When Ni2SbBr (P-6m2) (10 GPa) is calculated with PBEsol, the average volume per atom is 15.7 Å³/atom. We ran SCAN on MgSnAs2 (R3m) (uniaxially strained by -1.5% along [0001]) (remark: doubtful) and found that its N(E) within ~0.2 eV of E_F is 0.048 states/eV per atom. When AlB5N6 (Cm) ((100) in-plane biaxial strain of -3.6%) is calculated with GFN1-xTB (tight binding), the average volume per atom is 6.4 Å³/atom. When Ir (4 GPa) is calculated with r2SCAN, the lattice parameter a is 3.839 Å, the ρ is 22.56 g/cm3, the mean nearest-neighbour distance is 2.715 Å, the minimum first-shell coordination distance d_min of Ir is 2.715 Å, the maximum first-shell bond length around iridium is 2.715 Å and the change in cell volume is -1.026 %. In the lab, Ir (Fm-3m) at ambient pressure shows a density of 22.4 g/cm³ (298 K, rounded value). In the lab, Ir (fcc, Fm-3m) at ambient pressure shows a = 3.84 Å (298 K).